When the reaction Ru(tmm)(CO)3* → Ru(tmm)(CO)2* + CO* on Ru(10-15) precovered with 8.9 NH per nm² (1.69 nm² cell, tmm: trimethylenemethane) is calculated with r2SCAN+rVV10//rev-vdW-DF2 (remark: the same calculation in rev-vdW-DF2 missed its lab check on clean surfaces' barriers; the clean surface's value is doubtful), the transition-state destabilisation relative to the clean surface, both energies referenced to the gas (positive = less stable) is 3.08 eV.